Calculated properties

Formula	Symmetry	System	Theory	Result	experiment
cubic gallium(III) arsenide	-	(110) facet	G0W0@r2SCAN, with the vacuum from r2SCAN	E_vac − E_VBM at the G0W0 level 5.71 eV; depth of the G0W0 quasiparticle conduction band edge below the vacuum level 4.28 eV	ionisation energy = 5.49 eV ((110) face, photothreshold), electron affinity = 4.07 eV (single crystal, (110) face, photoelectric threshold minus gap)
ZnSb2Te4	R-3m	-	HSE06	computed band gap Eg 0.2 eV	-